{"formula": "initially bare NiSi(010) surface (Pnma, shortest axis b) at an adsorbed S coverage of 14.2 nm⁻²", "case": "1.13 nm² cell", "xc": "r²SCAN+rVV10", "remark": "a rebuilt layer, which a real surface needn't reach; from a provisional projection; the starting surface has a lower form", "initial-state average ICOHP of the back bonds to Si left unbroken, for surface Ni that gains 2 added S neighbors [eV]": -1.98, "final-state average ICOHP of the unbroken back bonds to Si of surface Ni atoms having 2 added S neighbours [eV]": -2.05}
{"formula": "initially bare 4H-SiC(11-20), after adsorbing 3.7 I per nm²", "case": "1.07 nm² cell", "xc": "r²SCAN+rVV10", "remark": "from a provisional projection", "initial-state average ICOHP of the back bonds to Si left unbroken, for surface C that gains 1 added I neighbors [eV]": -8.53, "final-state average ICOHP of the unbroken back bonds to Si of surface C atoms having 1 added I neighbours [eV]": -7.06}